Crystal	Space group	Functional	Theoretical band gap [eV]
Cu2C2N2SeS	No. 8	r²SCAN	2.2
LaCo4B4	P42/n	HSE06	0.0